DFT results

compound, space group, case, expt., theory, remark, result
ordered Y2Al0.5Ga0.5N3, No. 8, lattice parameters set to In4AlGaN6 values, -, DFT-PBE, -, theoretical Eg (direct) 2.194 eV
ordered W0.5Mo0.5Te2, No. 164, -, -, HSE06@PBE, -, theoretical Eg (direct) 1.453 eV
ordered In0.5Al0.5As0.5Sb0.5, No. 156, lattice parameters set to GaAlAsSb values, -, DFT (LDA), -, theoretical Eg (direct) 0.415 eV
zinc-blende GaN, No. 216, uniaxial strain ε = +1.5% along [111], "unstrained GaN (zincblende, F-43m): band gap = 3.3 eV (0 K)", PBE0@PBE, -, theoretical Eg (direct) 3.531 eV
MgSnO2, No. 99, -, -, PBE0@PBE, -, theoretical Eg (direct) 3.593 eV
ordered K0.5Rb0.5MnF3, No. 225, -, -, hybrid DFT (HSE06), -, theoretical Eg (direct) 5.392 eV; maximum local spin moment 4.628 μ_B
rhombohedral WS2, -, -, "smallest direct gap = 2.06 eV (3R, 77 K, A exciton transition energy, exciton binding not added)", HSE06@PBE, -, theoretical Eg (direct) 2.454 eV
ZrSiO4, I-4m2, -, -, hybrid DFT (HSE06), -, theoretical Eg (direct) 5.039 eV
Pd3Nb2Se8, No. 55, under biaxial strain of +1% in the (001) plane, -, HSE06@PBE, -, theoretical Eg (direct) 1.213 eV
Cd4Hg2SeS5, No. 156, under biaxial strain of +4.5% in the (11-20) plane, -, HSEsol, "doubtful: the step to a band edge, which was taken from another method's bands, may not hold here", theoretical Eg (direct) 0.581 eV
ordered Rb0.5K0.5AsF6, No. 2, -, -, DFT-PBEsol, -, theoretical Eg (direct) 5.341 eV
Pb2ZrGeN4, No. 8, under biaxial strain of -3% in the (100) plane, -, DFT-PBEsol, -, theoretical Eg (direct) 2.055 eV